Relaxed structures from a DFT study of Sr on Zr's site in HfZrO4 (P21)

They can include metastable forms and reference structures, such as a clean host or a free molecule. Learned potentials proposed many of the starting structures, and made any amorphous part.

A periodic cell (Hf32O128SrZr31), relaxed in r2SCAN with forces of up to 0.13 eV/Å left:
192
Lattice="10.1016 -10.1551 -0.0009 -10.1016 -10.1551 0.0009 -10.097 0 -10.5312" pbc="T T T"
Hf -19.025 -10.195 -10.355
Hf -13.954 -10.174 -10.35
Hf -8.926 -10.131 -10.362
Hf -3.872 -10.142 -10.371
Hf -13.91 -5.048 -10.382
Hf -13.961 -15.248 -10.348
Hf -8.996 -15.13 -10.344
Hf -8.904 -5.069 -10.35
O -7.94 -1.948 -9.898
O -12.949 -11.953 -9.823
O -7.899 -11.911 -9.841
O -2.834 -11.945 -9.843
O -12.872 -6.867 -9.833
O -7.886 -6.888 -9.836
O -2.872 -6.916 -9.846
O -7.569 -16.872 -9.582
O -5.209 -13.905 -9.353
O -0.289 -8.992 -9.392
O -10.359 -16.393 -9.262
O -10.3 -13.881 -9.321
O -15.325 -8.874 -9.317
O -10.29 -8.864 -9.322
O -5.257 -8.877 -9.343
O -10.282 -3.823 -9.328
O -5.232 -3.812 -9.331
O -5.021 -16.408 -9.189
O -0.192 -11.474 -9.129
O -15.328 -11.434 -9.131
O -10.287 -11.382 -9.14
O -5.234 -11.406 -9.133
O -10.254 -6.342 -9.107
O -5.23 -6.346 -9.116
O -7.933 -14.418 -8.657
O -7.93 -19.948 -8.644
O -12.991 -14.538 -8.601
O -2.859 -14.48 -8.625
O -2.935 -9.492 -8.597
O -12.992 -9.437 -8.602
O -7.948 -9.444 -8.605
O -7.933 -4.405 -8.588
O -7.049 -16.933 -8.169
Zr -13.962 -12.702 -8.051
Zr -8.925 -12.638 -8.064
Zr -3.843 -12.642 -8.081
Zr -13.958 -7.598 -8.07
Zr -8.905 -7.602 -8.054
Zr -3.866 -7.627 -8.055
Zr -8.897 -2.532 -8.067
Sr -9.027 -17.897 -7.898
Zr -6.163 -15.068 -7.855
Zr -11.277 -15.246 -7.724
Zr -16.329 -10.181 -7.726
Zr -1.217 -10.19 -7.728
Zr -11.277 -10.128 -7.733
Zr -6.238 -10.14 -7.738
Zr -11.272 -5.064 -7.737
Zr -6.223 -5.074 -7.723
O -12.26 -11.966 -7.191
O -7.192 -11.989 -7.196
O -2.149 -12.003 -7.172
O -12.299 -6.88 -7.16
O -7.208 -6.903 -7.165
O -2.147 -6.944 -7.211
O -7.167 -1.882 -7.177
O -9.913 -13.937 -6.684
O -4.803 -13.944 -6.671
O -9.921 -8.871 -6.664
O -4.918 -8.875 -6.671
O -9.912 -3.834 -6.668
O -4.87 -3.805 -6.658
O -14.952 -8.869 -6.628
O -5.081 -16.497 -6.488
O 0.225 -11.493 -6.468
O -14.948 -11.423 -6.451
O -9.904 -11.401 -6.47
O -4.864 -11.418 -6.466
O -0.007 -9.059 -6.457
O -4.842 -6.344 -6.451
O -9.909 -6.355 -6.448
O 0.03 -6.259 -6.315
O 2.779 -9.279 -6.054
O -7.246 -14.503 -6.046
O -2.192 -14.515 -5.954
O -12.284 -9.413 -5.961
O -7.268 -9.408 -5.959
O -2.336 -9.387 -5.984
O -2.229 -4.297 -5.975
O -7.242 -4.354 -5.939
Hf -11.27 -12.69 -5.447
Hf -6.227 -12.706 -5.445
Hf -1.168 -12.717 -5.432
Hf -11.266 -7.614 -5.422
Hf -6.221 -7.611 -5.427
Hf -1.216 -7.643 -5.392
Hf -6.219 -2.549 -5.421
Hf -6.144 -17.854 -5.31
Hf -3.886 -15.253 -5.113
Hf -8.927 -15.2 -5.11
Hf -13.939 -10.175 -5.096
Hf -3.915 -10.166 -5.085
Hf 1.134 -10.153 -5.089
Hf -8.93 -10.146 -5.088
Hf -8.923 -5.084 -5.091
Hf -3.882 -5.056 -5.089
O 2.226 -6.859 -4.728
O -2.875 -17.053 -4.583
O -7.901 -11.963 -4.582
O -2.851 -11.962 -4.567
O 2.217 -11.935 -4.559
O -2.86 -6.843 -4.552
O -2.838 -1.799 -4.563
O -7.891 -6.874 -4.521
O -5.241 -13.986 -4.088
O -0.185 -13.957 -4.053
O -10.286 -8.869 -4.056
O -0.197 -3.796 -4.07
O -5.257 -8.884 -4.048
O -0.21 -8.871 -3.984
O 4.888 -8.912 -4.03
O -5.241 -3.803 -4.049
O -0.185 -16.497 -3.85
O -10.279 -11.416 -3.865
O -5.251 -11.446 -3.854
O -0.182 -11.413 -3.869
O 4.883 -11.423 -3.855
O -5.249 -6.345 -3.853
O -5.2 -16.528 -3.831
O -0.124 -6.341 -3.803
O -2.873 -19.599 -3.352
O -7.92 -14.519 -3.362
O -2.89 -14.545 -3.361
O 2.201 -9.406 -3.4
O 2.161 -14.515 -3.335
O -7.94 -9.455 -3.328
O -2.895 -9.444 -3.341
O -2.882 -4.371 -3.333
Zr -3.817 -17.77 -2.753
Zr -8.915 -12.68 -2.805
Zr -3.864 -12.693 -2.809
Zr 1.188 -12.676 -2.808
Zr -8.911 -7.604 -2.774
Zr -3.839 -7.594 -2.818
Zr 1.192 -7.606 -2.792
Zr -3.852 -2.531 -2.79
Zr -6.221 -15.226 -2.471
Zr -1.179 -15.214 -2.462
Zr -6.238 -10.157 -2.453
Zr 3.87 -10.153 -2.456
Zr -11.276 -10.142 -2.453
Zr -1.184 -10.13 -2.456
Zr -1.152 -5.066 -2.471
Zr -6.235 -5.057 -2.447
O 2.916 -6.917 -1.965
O -2.117 -17.043 -1.919
O -7.203 -11.984 -1.927
O -2.161 -11.987 -1.93
O 2.889 -11.971 -1.928
O -2.123 -6.922 -1.935
O -2.152 -1.831 -1.918
O -7.212 -6.886 -1.803
O -4.856 -13.964 -1.413
O 0.181 -13.942 -1.384
O -9.921 -8.875 -1.404
O -4.828 -8.888 -1.396
O 0.214 -8.875 -1.397
O 5.228 -8.884 -1.409
O -4.86 -3.803 -1.396
O 0.222 -3.803 -1.408
O -4.84 -16.502 -1.192
O 0.28 -16.496 -1.198
O -9.907 -11.426 -1.214
O -4.849 -11.421 -1.199
O 0.198 -11.408 -1.21
O 5.243 -11.42 -1.2
O -4.779 -6.337 -1.242
O 0.222 -6.336 -1.179
O -2.197 -14.484 -0.698
O 2.84 -14.459 -0.706
O -7.245 -9.367 -0.692
O -2.178 -9.43 -0.688
O 2.849 -9.407 -0.715
O 7.864 -9.393 -0.739
O 2.885 -4.381 -0.706
O -2.139 -4.336 -0.71
Hf -6.215 -12.718 -0.173
Hf -1.185 -12.659 -0.177
Hf 3.859 -12.668 -0.179
Hf -6.063 -7.634 -0.221
Hf -1.137 -7.605 -0.168
Hf 3.886 -7.609 -0.172
Hf -1.145 -2.54 -0.164
Hf -1.141 -17.759 -0.142

A periodic cell (Hf32O128SrZr31), relaxed in r2SCAN:
192
Lattice="10.1016 -10.1551 -0.0009 -10.1016 -10.1551 0.0009 -10.097 0 -10.5312" pbc="T T T"
Hf -13.97 -15.256 -10.367
Hf -8.923 -15.227 -10.358
Hf -19.039 -10.197 -10.356
Hf -3.869 -10.143 -10.367
Hf -8.917 -5.071 -10.351
Hf -13.998 -10.16 -10.346
Hf -8.932 -10.153 -10.337
Hf -13.983 -5.048 -10.342
O -7.789 -16.888 -9.921
O -7.904 -6.888 -9.872
O -2.899 -6.932 -9.869
O -7.945 -1.952 -9.899
O -12.942 -11.951 -9.822
O -2.851 -11.966 -9.845
O -7.886 -11.919 -9.822
O -12.973 -6.851 -9.825
O -0.279 -8.982 -9.386
O -5.267 -8.872 -9.365
O -10.418 -16.408 -9.278
O -10.261 -13.904 -9.311
O -5.249 -13.927 -9.31
O -15.364 -8.876 -9.305
O -10.3 -8.873 -9.313
O -10.301 -3.829 -9.328
O -5.242 -3.821 -9.34
O -0.201 -11.472 -9.133
O -15.329 -11.45 -9.134
O -10.272 -11.396 -9.115
O -5.227 -11.404 -9.128
O -10.284 -6.348 -9.106
O -5.244 -6.346 -9.133
O -5.259 -16.477 -9.048
O -13.005 -14.544 -8.614
O -7.916 -14.501 -8.597
O -2.893 -14.512 -8.597
O -18.024 -9.789 -8.641
O -2.929 -9.493 -8.597
O -12.988 -9.425 -8.616
O -7.941 -9.43 -8.62
O -7.951 -4.418 -8.597
Zr -13.959 -12.71 -8.062
Zr -8.898 -12.653 -8.058
Zr -3.84 -12.637 -8.071
Zr -13.947 -7.587 -8.073
Zr -8.907 -7.593 -8.062
Zr -3.865 -7.619 -8.073
Zr -8.903 -2.526 -8.075
Sr -8.876 -17.804 -8.02
Zr -11.281 -15.249 -7.755
Zr -6.184 -15.086 -7.694
Zr -16.332 -10.215 -7.72
Zr -11.275 -10.12 -7.733
Zr -6.229 -10.119 -7.741
Zr -1.173 -10.145 -7.731
Zr -11.271 -5.061 -7.73
Zr -6.223 -5.07 -7.73
O -2.138 -11.986 -7.18
O -12.277 -11.943 -7.182
O -7.191 -11.925 -7.191
O -12.234 -6.919 -7.189
O -7.193 -6.913 -7.199
O -2.165 -6.939 -7.211
O -7.167 -1.908 -7.184
O -9.935 -13.905 -6.68
O -14.902 -8.888 -6.653
O -9.904 -8.861 -6.669
O -4.893 -8.864 -6.675
O -9.91 -3.808 -6.671
O -4.87 -3.808 -6.666
O -7.279 -16.789 -6.65
O -4.837 -13.915 -6.65
O -4.787 -16.488 -6.477
O -9.901 -11.394 -6.472
O -4.84 -11.394 -6.472
O 0.232 -11.447 -6.47
O 0.086 -8.975 -6.502
O -9.89 -6.333 -6.468
O -4.839 -6.337 -6.457
O -14.946 -11.436 -6.443
O 0.018 -6.218 -6.336
O -2.18 -14.494 -5.955
O -7.284 -14.313 -6.01
O -12.266 -9.425 -5.952
O -7.252 -9.399 -5.962
O -2.274 -9.389 -5.975
O 2.871 -9.347 -6.009
O -7.239 -4.352 -5.95
O -2.233 -4.274 -5.987
Hf -11.286 -12.662 -5.458
Hf -5.937 -17.88 -5.387
Hf -1.152 -12.681 -5.437
Hf -6.221 -12.635 -5.424
Hf -11.248 -7.602 -5.432
Hf -6.218 -7.602 -5.434
Hf -1.178 -7.634 -5.421
Hf -6.217 -2.556 -5.415
O -7.714 -16.806 -5.221
Hf -8.997 -15.069 -5.161
Hf -3.836 -15.219 -5.078
Hf -13.899 -10.223 -5.08
Hf -8.924 -10.137 -5.092
Hf -3.891 -10.144 -5.094
Hf 1.167 -10.12 -5.097
Hf -8.924 -5.069 -5.1
Hf -3.861 -5.064 -5.091
O -2.846 -17.048 -4.563
O -7.911 -11.935 -4.561
O -2.838 -11.947 -4.56
O -7.899 -6.862 -4.577
O 2.232 -11.908 -4.549
O -2.79 -6.822 -4.52
O -2.837 -1.816 -4.539
O -5.239 -13.964 -4.078
O -0.184 -13.939 -4.064
O -10.279 -8.864 -4.066
O -5.246 -8.869 -4.061
O -5.232 -3.817 -4.052
O -0.246 -3.782 -4.062
O 4.949 -8.96 -4.029
O -0.215 -8.861 -3.966
O -5.21 -16.542 -3.861
O -0.186 -16.483 -3.881
O -10.279 -11.411 -3.863
O -5.237 -11.418 -3.853
O -0.164 -11.396 -3.865
O -5.209 -6.344 -3.859
O 4.89 -11.45 -3.838
O 0.076 -6.331 -3.791
O -7.928 -14.511 -3.398
O 2.166 -14.502 -3.35
O 2.225 -9.31 -3.426
O -2.846 -19.604 -3.347
O -2.886 -14.529 -3.338
O -7.938 -9.451 -3.342
O -2.909 -9.445 -3.334
O -2.882 -4.382 -3.318
Zr -3.804 -17.78 -2.755
Zr -8.918 -12.681 -2.795
Zr -3.871 -12.681 -2.799
Zr 1.183 -12.676 -2.795
Zr -8.908 -7.597 -2.802
Zr -3.873 -7.604 -2.785
Zr -3.856 -2.552 -2.764
Zr 1.114 -7.693 -2.623
Zr -6.232 -15.208 -2.492
Zr -1.159 -15.209 -2.463
Zr -1.23 -10.166 -2.453
Zr 3.872 -10.156 -2.474
Zr -11.262 -10.143 -2.451
Zr -6.24 -10.138 -2.451
Zr -6.238 -5.072 -2.466
Zr -1.171 -5.102 -2.466
O -7.158 -6.928 -1.979
O 2.875 -6.889 -2.046
O -2.133 -17.036 -1.919
O -7.204 -11.995 -1.935
O -2.16 -11.998 -1.922
O 2.875 -11.934 -1.914
O -2.126 -6.942 -1.926
O -2.154 -1.836 -1.912
O -4.861 -13.967 -1.414
O 0.173 -13.947 -1.404
O -9.916 -8.879 -1.408
O -4.858 -8.889 -1.399
O 5.209 -8.885 -1.417
O -4.867 -3.803 -1.378
O 0.188 -3.834 -1.413
O 0.249 -16.491 -1.26
O 0.139 -8.912 -1.34
O -4.871 -16.503 -1.216
O -9.909 -11.445 -1.211
O -4.855 -11.426 -1.197
O 0.19 -11.42 -1.19
O 5.237 -11.416 -1.195
O -4.84 -6.333 -1.174
O 0.167 -6.369 -1.127
O 2.791 -9.361 -0.759
O -2.198 -14.491 -0.693
O 2.833 -14.425 -0.738
O -7.262 -9.407 -0.699
O -2.226 -9.42 -0.685
O 7.862 -9.399 -0.74
O -2.201 -4.36 -0.699
O 2.863 -4.381 -0.73
Hf -1.142 -17.758 -0.156
Hf -6.221 -12.724 -0.182
Hf -1.169 -12.697 -0.153
Hf 3.867 -12.678 -0.174
Hf -6.225 -7.608 -0.175
Hf 3.879 -7.608 -0.188
Hf -1.17 -2.555 -0.166
Hf -1.209 -7.619 -0.119

A periodic cell (Hf32O128SrZr31, charge -2), relaxed in r2SCAN:
192
Lattice="10.1016 -10.1551 -0.0009 -10.1016 -10.1551 0.0009 -10.097 0 -10.5312" pbc="T T T"
Hf -13.958 -15.246 -10.357
Hf -8.923 -15.225 -10.362
Hf -19.039 -10.187 -10.356
Hf -8.923 -10.141 -10.361
Hf -3.87 -10.145 -10.363
Hf -13.969 -5.066 -10.354
Hf -8.911 -5.073 -10.357
Hf -13.986 -10.147 -10.35
O -7.792 -16.883 -9.964
O -2.889 -6.923 -9.857
O -7.949 -1.948 -9.902
O -12.944 -11.951 -9.831
O -2.849 -11.956 -9.842
O -7.887 -11.929 -9.837
O -12.925 -6.866 -9.822
O -7.893 -6.887 -9.838
O -5.221 -13.937 -9.35
O -0.276 -8.981 -9.393
O -10.416 -16.402 -9.277
O -10.275 -13.905 -9.321
O -15.357 -8.869 -9.313
O -10.294 -8.87 -9.322
O -5.257 -8.882 -9.336
O -10.294 -3.825 -9.331
O -5.235 -3.813 -9.335
O -5.172 -16.471 -9.129
O -0.199 -11.471 -9.131
O -15.333 -11.434 -9.133
O -10.277 -11.393 -9.13
O -5.23 -11.415 -9.127
O -10.264 -6.344 -9.126
O -5.234 -6.346 -9.128
O -12.986 -14.538 -8.606
O -7.925 -14.494 -8.61
O -2.879 -14.515 -8.601
O -18.023 -9.788 -8.648
O -12.999 -9.452 -8.603
O -2.915 -9.475 -8.599
O -7.944 -9.443 -8.608
O -7.943 -4.407 -8.595
Zr -13.957 -12.697 -8.066
Zr -8.915 -12.672 -8.069
Zr -3.863 -12.673 -8.069
Zr -8.907 -7.602 -8.062
Zr -3.861 -7.62 -8.067
Zr -8.899 -2.527 -8.075
Sr -8.856 -17.791 -7.998
Zr -13.96 -7.591 -8.047
Zr -11.256 -15.244 -7.74
Zr -6.211 -15.208 -7.717
Zr -16.328 -10.17 -7.714
Zr -11.282 -10.132 -7.73
Zr -6.233 -10.143 -7.735
Zr -1.176 -10.148 -7.73
Zr -11.271 -5.073 -7.738
Zr -6.221 -5.07 -7.733
O -12.256 -11.974 -7.195
O -7.203 -11.973 -7.185
O -2.152 -11.996 -7.186
O -12.208 -6.935 -7.205
O -7.193 -6.915 -7.194
O -2.162 -6.929 -7.204
O -7.164 -1.898 -7.195
O -6.953 -16.951 -7.11
O -9.909 -13.937 -6.674
O -4.851 -13.935 -6.655
O -9.907 -8.879 -6.667
O -4.895 -8.874 -6.671
O -9.904 -3.817 -6.677
O -4.862 -3.806 -6.67
O -14.947 -8.873 -6.638
O -4.682 -16.475 -6.451
O 0.222 -11.46 -6.474
O -14.943 -11.424 -6.458
O -9.907 -11.407 -6.466
O -4.855 -11.407 -6.465
O 0.062 -8.985 -6.515
O -9.885 -6.343 -6.469
O -4.847 -6.341 -6.466
O 0.056 -6.257 -6.336
O -2.172 -14.497 -5.962
O -12.29 -9.412 -5.958
O -7.255 -9.41 -5.963
O -2.28 -9.407 -5.976
O 2.826 -9.371 -5.992
O -7.232 -4.357 -5.954
O -2.217 -4.303 -5.975
O -7.254 -14.452 -5.949
Hf -6.177 -17.732 -5.437
Hf -11.273 -12.69 -5.446
Hf -6.222 -12.682 -5.431
Hf -1.164 -12.691 -5.442
Hf -11.261 -7.607 -5.436
Hf -6.219 -7.606 -5.434
Hf -1.186 -7.63 -5.413
Hf -6.22 -2.544 -5.431
Hf -8.929 -15.224 -5.085
Hf -3.846 -15.207 -5.082
Hf -8.928 -10.151 -5.094
Hf -3.895 -10.152 -5.089
Hf -13.974 -10.145 -5.091
Hf 1.147 -10.132 -5.099
Hf -8.923 -5.071 -5.102
Hf -3.868 -5.069 -5.101
O -2.851 -11.959 -4.567
O 2.205 -11.952 -4.576
O -7.903 -11.95 -4.565
O -7.903 -6.877 -4.583
O -2.855 -6.863 -4.555
O 2.201 -6.873 -4.572
O -2.841 -1.793 -4.565
O -2.813 -17.019 -4.54
O -0.185 -13.95 -4.072
O -5.239 -13.949 -4.058
O -10.29 -8.877 -4.069
O -5.254 -8.872 -4.057
O 4.872 -8.883 -4.05
O -5.234 -3.801 -4.066
O -0.196 -3.8 -4.066
O -0.216 -8.87 -4.001
O -5.208 -16.491 -3.864
O -0.169 -16.491 -3.877
O -10.283 -11.419 -3.864
O -5.239 -11.417 -3.852
O -0.183 -11.413 -3.866
O 4.875 -11.418 -3.864
O -5.228 -6.332 -3.872
O -0.167 -6.342 -3.803
O -2.881 -19.597 -3.35
O 2.164 -14.517 -3.354
O 2.158 -9.443 -3.353
O -7.942 -14.518 -3.324
O -2.874 -14.508 -3.327
O -7.945 -9.459 -3.344
O -2.9 -9.446 -3.333
O -2.886 -4.368 -3.341
Zr -3.846 -17.762 -2.788
Zr -8.918 -12.678 -2.797
Zr -3.863 -12.673 -2.792
Zr 1.193 -12.676 -2.805
Zr -8.905 -7.603 -2.8
Zr -3.87 -7.597 -2.798
Zr 1.19 -7.604 -2.788
Zr -3.86 -2.523 -2.799
Zr -6.225 -15.222 -2.472
Zr -1.163 -15.224 -2.468
Zr -11.283 -10.141 -2.461
Zr -6.239 -10.135 -2.45
Zr -1.184 -10.132 -2.453
Zr 3.873 -10.131 -2.477
Zr -6.231 -5.059 -2.471
Zr -1.178 -5.067 -2.459
O -7.156 -6.928 -1.992
O -2.144 -17.049 -1.913
O -7.2 -11.988 -1.93
O -2.154 -11.977 -1.921
O 2.896 -11.963 -1.936
O -2.156 -6.912 -1.916
O 2.909 -6.91 -1.931
O -2.155 -1.839 -1.923
O -4.859 -13.96 -1.405
O 0.176 -13.947 -1.413
O -9.923 -8.878 -1.415
O -4.853 -8.884 -1.399
O 0.189 -8.879 -1.382
O 5.231 -8.874 -1.403
O -4.856 -3.797 -1.41
O 0.194 -3.807 -1.401
O 0.243 -16.494 -1.255
O -4.847 -16.492 -1.207
O -9.915 -11.43 -1.211
O -4.853 -11.416 -1.196
O 0.2 -11.413 -1.2
O 5.247 -11.412 -1.203
O -4.838 -6.329 -1.206
O 0.201 -6.34 -1.18
O -2.194 -14.488 -0.694
O 2.841 -14.439 -0.741
O -7.264 -9.395 -0.705
O -2.201 -9.414 -0.686
O 2.849 -9.403 -0.708
O 7.874 -9.417 -0.732
O 2.878 -4.372 -0.7
O -2.188 -4.342 -0.693
Hf -1.143 -17.757 -0.155
Hf -6.219 -12.71 -0.173
Hf -1.167 -12.686 -0.166
Hf 3.877 -12.685 -0.181
Hf -6.213 -7.594 -0.176
Hf -1.167 -7.609 -0.162
Hf 3.888 -7.607 -0.173
Hf -1.169 -2.544 -0.164

A periodic cell (Hf32O128SrZr31, charge +2), relaxed in r2SCAN:
192
Lattice="10.1016 -10.1551 -0.0009 -10.1016 -10.1551 0.0009 -10.097 0 -10.5312" pbc="T T T"
Hf -8.819 -15.284 -10.408
Hf -13.983 -15.239 -10.362
Hf -18.852 -10.252 -10.438
Hf -13.962 -10.176 -10.371
Hf -8.916 -10.169 -10.357
Hf -13.946 -5.068 -10.362
Hf -3.869 -10.123 -10.337
Hf -8.924 -5.026 -10.342
O -7.771 -16.932 -9.879
O -2.906 -6.899 -9.871
O -7.934 -1.922 -9.904
O -12.938 -11.985 -9.84
O -7.882 -11.957 -9.826
O -2.83 -11.923 -9.823
O -12.937 -6.879 -9.821
O -7.906 -6.855 -9.842
O -10.289 -14.147 -9.328
O -5.211 -13.899 -9.346
O -15.344 -8.88 -9.315
O -10.298 -8.897 -9.324
O -5.26 -8.871 -9.327
O -5.245 -3.811 -9.336
O -10.305 -3.698 -9.309
O -15.325 -11.444 -9.153
O -0.179 -11.148 -9.169
O -10.376 -18.273 -9.1
O -10.391 -16.751 -9.148
O -5.201 -16.456 -9.128
O -10.274 -11.492 -9.128
O -5.212 -11.395 -9.132
O -10.291 -6.309 -9.123
O -5.256 -6.337 -9.133
O -7.906 -19.858 -8.698
O -13.003 -14.556 -8.608
O -7.92 -14.551 -8.607
O -2.891 -14.491 -8.599
O -12.996 -9.486 -8.602
O -7.941 -9.44 -8.622
O -2.877 -9.433 -8.605
O -7.966 -4.351 -8.593
Zr -13.95 -12.713 -8.064
Zr -8.901 -12.71 -8.056
Zr -3.823 -12.625 -8.067
Zr -13.95 -7.674 -8.095
Zr -8.916 -7.593 -8.071
Zr -3.883 -7.594 -8.063
Zr -8.928 -2.466 -8.062
Zr -6.138 -15.013 -7.808
Sr -8.486 -17.727 -7.707
Zr -16.286 -10.204 -7.739
Zr -11.25 -10.161 -7.737
Zr -6.232 -10.131 -7.735
Zr -6.25 -5.059 -7.736
Zr -11.287 -5.046 -7.726
Zr -11.321 -15.255 -7.65
Zr -1.219 -10.101 -7.611
O -12.254 -11.977 -7.188
O -7.184 -12.005 -7.212
O -2.134 -11.944 -7.163
O -12.314 -6.874 -7.163
O -7.223 -6.902 -7.185
O -2.193 -6.908 -7.152
O -7.185 -1.88 -7.196
O -6.287 -16.892 -6.737
O -9.928 -13.927 -6.665
O -4.818 -13.923 -6.651
O -9.91 -8.863 -6.669
O -4.878 -8.873 -6.672
O -9.916 -3.79 -6.673
O -4.873 -3.816 -6.674
O -4.861 -16.511 -6.608
O -14.97 -8.906 -6.554
O -14.945 -11.445 -6.463
O -9.879 -11.402 -6.481
O -4.855 -11.407 -6.466
O 0.206 -11.438 -6.459
O 0.097 -8.942 -6.501
O -9.927 -6.335 -6.469
O -4.868 -6.339 -6.468
O 0.072 -6.24 -6.339
O 2.734 -9.375 -6.116
O -2.199 -14.481 -5.953
O -7.269 -14.448 -6.021
O -12.26 -9.422 -5.977
O -7.245 -9.415 -5.969
O -7.25 -4.342 -5.95
O -2.22 -4.302 -5.975
O -2.263 -9.39 -5.92
Hf -11.255 -12.666 -5.447
Hf -6.226 -12.682 -5.429
Hf -1.168 -12.701 -5.418
Hf -11.268 -7.61 -5.433
Hf -6.224 -7.608 -5.441
Hf -1.169 -7.601 -5.383
Hf -6.219 -2.553 -5.426
Hf -8.951 -15.15 -5.082
Hf -13.907 -10.191 -5.108
Hf -3.906 -10.153 -5.078
Hf 1.101 -10.153 -5.08
Hf -8.918 -10.135 -5.097
Hf -8.921 -5.083 -5.107
Hf -3.886 -5.085 -5.098
Hf -6.415 -18.12 -5.013
Hf -3.841 -15.218 -5.028
O 2.095 -6.828 -4.655
O -2.875 -17.022 -4.586
O -2.844 -11.956 -4.555
O -7.897 -11.947 -4.572
O -7.906 -6.874 -4.566
O -2.826 -1.808 -4.563
O 2.229 -11.89 -4.545
O -2.857 -6.865 -4.544
O -5.248 -13.979 -4.063
O -0.183 -13.95 -4.063
O -10.272 -8.862 -4.054
O -5.251 -8.878 -4.059
O -5.237 -3.818 -4.07
O -0.178 -8.877 -3.967
O -0.215 -3.771 -4.048
O -5.256 -16.565 -3.885
O -0.183 -16.491 -3.866
O 4.887 -11.457 -3.857
O -10.268 -11.405 -3.88
O -5.233 -11.435 -3.863
O -0.17 -11.412 -3.855
O 4.986 -8.998 -3.935
O -5.235 -6.348 -3.87
O -0.203 -6.317 -3.8
O 2.406 -9.194 -3.564
O -2.809 -19.576 -3.353
O -2.89 -14.521 -3.357
O 2.169 -14.506 -3.351
O -7.937 -14.509 -3.344
O -2.898 -9.463 -3.317
O -7.936 -9.448 -3.334
O -2.896 -4.378 -3.338
Zr -3.858 -17.773 -2.794
Zr -8.908 -12.672 -2.797
Zr -3.856 -12.674 -2.793
Zr 1.197 -12.689 -2.796
Zr -8.896 -7.606 -2.797
Zr -3.847 -7.598 -2.796
Zr 1.132 -7.552 -2.761
Zr -3.846 -2.544 -2.801
Zr -6.232 -15.228 -2.473
Zr -1.14 -15.186 -2.481
Zr -11.237 -10.151 -2.478
Zr -6.198 -10.13 -2.484
Zr -6.21 -5.059 -2.492
Zr -1.194 -10.152 -2.426
Zr 3.921 -10.174 -2.417
Zr -1.188 -5.044 -2.442
O -2.177 -17.003 -1.996
O 2.895 -6.903 -1.959
O -7.205 -11.953 -1.915
O -2.135 -12.022 -1.909
O 2.886 -11.938 -1.915
O -7.19 -6.883 -1.941
O -2.148 -6.902 -1.895
O -2.146 -1.815 -1.929
O -4.86 -13.963 -1.411
O 0.204 -13.954 -1.408
O -4.817 -8.881 -1.399
O 0.212 -8.882 -1.391
O 5.255 -8.88 -1.366
O -4.866 -3.789 -1.403
O 0.195 -3.795 -1.387
O -9.901 -8.886 -1.333
O -4.864 -16.497 -1.217
O 0.193 -16.485 -1.229
O -9.884 -11.436 -1.236
O -4.834 -11.424 -1.218
O 0.199 -11.428 -1.191
O 5.268 -11.405 -1.194
O -4.825 -6.318 -1.214
O 0.202 -6.324 -1.171
O -2.194 -14.523 -0.711
O 2.861 -14.432 -0.725
O -7.178 -9.379 -0.74
O -2.18 -9.422 -0.677
O 2.834 -9.406 -0.743
O 7.921 -9.403 -0.702
O 2.866 -4.36 -0.713
O -2.192 -4.299 -0.683
Hf -1.277 -17.74 -0.327
Hf -6.191 -12.725 -0.194
Hf -1.157 -12.749 -0.153
Hf 3.892 -12.656 -0.188
Hf -6.173 -7.579 -0.19
Hf -1.158 -7.608 -0.161
Hf 3.868 -7.597 -0.168
Hf -1.169 -2.488 -0.182
